Formula & Symmetry & Case & Method & Result \\
\hline
NiAs-type AlAs & - & uniaxial ε_[0001] = +2%, ε$_{⊥}$ = 0 & DFT (r2SCAN) & average distance from each atom to its closest neighbor 2.642 Å; smallest first-neighbour distance of aluminum 2.642 Å; first-shell Al bond distance (max.) 2.642 Å \\
Bi$_{3}$SbS$_{3}$Te$_{3}$ & No. 6 & uniaxial ε_[010] = -2.4%, ε$_{⊥}$ = 0 & r²SCAN+D3(BJ) & average distance from each atom to its closest neighbor 2.886 Å; smallest first-neighbour distance of antimony 2.671 Å; first-shell Sb bond distance (max.) 2.969 Å \\
ZnS & No. 156 & shear strain of +5.4% between the [0001] and [1$\bar{1}$00] directions & DFT (r2SCAN) & average distance from each atom to its closest neighbor 2.327 Å; smallest first-neighbour distance of zinc 2.323 Å; first-shell Zn bond distance (max.) 2.348 Å \\
ordered Mg$_{0.75}$Cd$_{0.25}$O & No. 47 & cell parameters taken from Mg$_{3}$ZnO$_{4}$ & DFT (r2SCAN) & average distance from each atom to its closest neighbor 2.048 Å; average Cd-site bond length (6 nearest neighbors) 2.192 Å \\